Relaxed structures from a DFT study of the reaction PH3(g) → PH2* + H* (dissociative adsorption) at the two atoms of one dimer (bare C and bare C) on otherwise H-covered diamond(001)-2×1

They can include metastable forms and reference structures, such as a clean host or a free molecule. Learned potentials proposed many of the starting structures, and made any amorphous part.

A slab (C112H33P), relaxed in r2SCAN+rVV10 with the first 48 atoms held:
146
Lattice="10.0618 0 0 0 10.0618 0 0 0 22.5" pbc="T T F"
H 0 2.59 6
H 2.515 2.59 6
H 5.031 2.59 6
H 7.546 2.59 6
H 0 4.957 6
H 2.515 4.957 6
H 5.031 4.957 6
H 7.546 4.957 6
H 0 7.62 6
H 2.515 7.62 6
H 5.031 7.62 6
H 7.546 7.62 6
H 0 9.988 6
H 2.515 9.988 6
H 5.031 9.988 6
H 7.546 9.988 6
C 0 2.973 7.01
C 2.515 2.973 7.01
C 5.031 2.973 7.01
C 7.546 2.973 7.01
C 0 4.573 7.01
C 2.515 4.573 7.01
C 5.031 4.573 7.01
C 7.546 4.573 7.01
C 0 8.004 7.01
C 2.515 8.004 7.01
C 5.031 8.004 7.01
C 7.546 8.004 7.01
C 0 9.604 7.01
C 2.515 9.604 7.01
C 5.031 9.604 7.01
C 7.546 9.604 7.01
C 1.258 0 7.785
C 3.773 0 7.785
C 6.289 0 7.785
C 8.804 0 7.785
C 1.258 2.515 7.785
C 3.773 2.515 7.785
C 6.289 2.515 7.785
C 8.804 2.515 7.785
C 1.258 5.031 7.785
C 3.773 5.031 7.785
C 6.289 5.031 7.785
C 8.804 5.031 7.785
C 1.258 7.546 7.785
C 3.773 7.546 7.785
C 6.289 7.546 7.785
C 8.804 7.546 7.785
C 1.265 1.258 8.624
C 3.764 1.256 8.619
C 6.298 1.256 8.619
C 8.797 1.258 8.624
C 1.265 6.288 8.624
C 3.764 6.291 8.619
C 6.298 6.291 8.619
C 8.797 6.288 8.624
C 1.268 3.773 8.785
C 3.763 3.773 8.783
C 6.299 3.774 8.783
C 8.794 3.773 8.785
C 1.267 8.804 8.783
C 3.763 8.804 8.782
C 6.299 8.804 8.782
C 8.795 8.804 8.783
C 5.031 1.249 9.485
C 0 1.258 9.499
C 0 6.288 9.499
C 5.031 6.298 9.485
C 2.516 1.257 9.601
C 7.546 1.258 9.601
C 0 3.773 9.588
C 5.031 3.773 9.584
C 2.516 6.289 9.601
C 7.546 6.289 9.601
C 0 8.804 9.587
C 5.031 8.804 9.585
C 2.517 3.773 9.693
C 7.545 3.773 9.693
C 2.515 8.804 9.687
C 7.547 8.804 9.687
C 0 0.015 10.394
C 5.031 0.013 10.39
C 0 2.501 10.395
C 5.031 2.478 10.373
C 0 5.046 10.395
C 5.031 5.069 10.373
C 0 7.531 10.394
C 5.031 7.533 10.39
C 2.515 0.012 10.574
C 7.547 0.012 10.573
C 2.514 2.503 10.583
C 7.548 2.503 10.583
C 2.514 5.044 10.583
C 7.548 5.044 10.583
C 2.515 7.534 10.574
C 7.547 7.534 10.573
C 1.168 0.014 11.384
C 3.863 0.012 11.382
C 6.199 0.011 11.381
C 8.893 0.014 11.384
C 1.167 2.501 11.387
C 3.861 2.487 11.397
C 6.201 2.487 11.397
C 8.895 2.502 11.387
C 1.167 5.045 11.387
C 8.895 5.045 11.387
C 3.861 5.059 11.397
C 6.201 5.059 11.397
C 1.168 7.532 11.384
C 3.863 7.535 11.382
C 6.199 7.535 11.381
C 8.893 7.532 11.384
C 4.336 3.773 12.054
C 5.724 3.773 12.053
C 4.223 1.245 12.217
C 5.84 1.245 12.216
C 0.811 1.257 12.21
C 9.25 1.257 12.209
C 0.813 3.773 12.185
C 9.248 3.773 12.186
C 0.811 6.289 12.21
C 4.223 6.301 12.217
C 5.84 6.302 12.216
C 9.25 6.289 12.211
C 0.813 8.804 12.181
C 4.218 8.804 12.177
C 5.844 8.804 12.177
C 9.249 8.804 12.181
H 3.789 1.244 13.221
H 6.277 1.241 13.218
H 1.246 1.257 13.214
H 8.815 1.259 13.214
H 1.244 3.773 13.19
H 8.816 3.776 13.19
H 1.246 6.289 13.214
H 3.789 6.303 13.22
H 6.278 6.303 13.218
H 8.813 6.286 13.214
H 1.237 8.804 13.19
H 3.794 8.804 13.186
H 6.269 8.803 13.185
H 8.825 8.804 13.19
H 5.793 2.699 15.178
H 5.061 4.626 15.21
P 6.33 4.004 15.295
H 6.321 3.969 16.72

A slab (C112H33P), relaxed in r2SCAN+rVV10 with the first 48 atoms held:
146
Lattice="10.0618 0 0 0 10.0618 0 0 0 22.5" pbc="T T F"
H 0 2.59 6
H 2.515 2.59 6
H 5.031 2.59 6
H 7.546 2.59 6
H 0 4.957 6
H 2.515 4.957 6
H 5.031 4.957 6
H 7.546 4.957 6
H 0 7.62 6
H 2.515 7.62 6
H 5.031 7.62 6
H 7.546 7.62 6
H 0 9.988 6
H 2.515 9.988 6
H 5.031 9.988 6
H 7.546 9.988 6
C 0 2.973 7.01
C 2.515 2.973 7.01
C 5.031 2.973 7.01
C 7.546 2.973 7.01
C 0 4.573 7.01
C 2.515 4.573 7.01
C 5.031 4.573 7.01
C 7.546 4.573 7.01
C 0 8.004 7.01
C 2.515 8.004 7.01
C 5.031 8.004 7.01
C 7.546 8.004 7.01
C 0 9.604 7.01
C 2.515 9.604 7.01
C 5.031 9.604 7.01
C 7.546 9.604 7.01
C 1.258 0 7.785
C 3.773 0 7.785
C 6.289 0 7.785
C 8.804 0 7.785
C 1.258 2.515 7.785
C 3.773 2.515 7.785
C 6.289 2.515 7.785
C 8.804 2.515 7.785
C 1.258 5.031 7.785
C 3.773 5.031 7.785
C 6.289 5.031 7.785
C 8.804 5.031 7.785
C 1.258 7.546 7.785
C 3.773 7.546 7.785
C 6.289 7.546 7.785
C 8.804 7.546 7.785
C 1.265 1.258 8.624
C 3.764 1.256 8.619
C 6.298 1.256 8.619
C 8.797 1.258 8.624
C 1.265 6.288 8.624
C 3.764 6.291 8.619
C 6.298 6.291 8.619
C 8.797 6.288 8.624
C 1.268 3.773 8.785
C 3.762 3.773 8.783
C 6.299 3.773 8.783
C 8.794 3.773 8.785
C 1.267 8.804 8.783
C 3.763 8.804 8.783
C 6.299 8.804 8.783
C 8.795 8.804 8.783
C 5.031 1.248 9.485
C 0 1.258 9.499
C 0 6.288 9.499
C 5.031 6.298 9.485
C 2.516 1.257 9.601
C 7.546 1.257 9.601
C 0 3.773 9.589
C 5.031 3.773 9.584
C 2.516 6.289 9.601
C 7.546 6.289 9.601
C 0 8.804 9.587
C 5.031 8.804 9.586
C 2.517 3.773 9.693
C 7.545 3.773 9.694
C 2.515 8.804 9.687
C 7.547 8.804 9.687
C 0 0.015 10.394
C 5.031 0.013 10.39
C 0 2.501 10.395
C 5.031 2.478 10.373
C 0 5.046 10.395
C 5.031 5.069 10.373
C 0 7.532 10.394
C 5.031 7.533 10.39
C 2.515 0.012 10.574
C 7.546 0.012 10.574
C 2.514 2.503 10.583
C 7.548 2.503 10.583
C 2.514 5.044 10.582
C 7.548 5.044 10.583
C 2.515 7.534 10.574
C 7.547 7.534 10.574
C 1.168 0.014 11.384
C 3.863 0.012 11.383
C 6.199 0.012 11.382
C 8.893 0.014 11.384
C 1.167 2.501 11.387
C 3.861 2.487 11.397
C 6.201 2.487 11.397
C 8.895 2.501 11.387
C 1.167 5.045 11.387
C 8.895 5.045 11.387
C 3.861 5.059 11.397
C 6.201 5.059 11.397
C 1.169 7.532 11.384
C 3.863 7.535 11.383
C 6.199 7.535 11.382
C 8.894 7.532 11.384
C 4.337 3.773 12.052
C 5.724 3.773 12.052
C 4.222 1.245 12.218
C 5.839 1.245 12.217
C 0.812 1.257 12.21
C 9.251 1.257 12.21
C 0.814 3.773 12.185
C 9.249 3.774 12.184
C 0.811 6.289 12.21
C 4.222 6.301 12.217
C 5.84 6.301 12.217
C 9.251 6.29 12.21
C 0.813 8.804 12.181
C 4.218 8.804 12.178
C 5.844 8.804 12.178
C 9.249 8.804 12.181
H 3.792 1.245 13.222
H 6.27 1.241 13.221
H 1.247 1.257 13.214
H 8.814 1.257 13.214
H 1.245 3.773 13.191
H 8.82 3.775 13.191
H 1.247 6.289 13.214
H 3.788 6.303 13.221
H 6.274 6.302 13.22
H 8.816 6.29 13.214
H 1.237 8.804 13.19
H 3.795 8.805 13.186
H 6.268 8.805 13.186
H 8.825 8.804 13.19
H 6.985 3.443 14.701
H 5.497 4.762 15.24
P 5.856 3.429 15.56
H 6.612 3.817 16.702
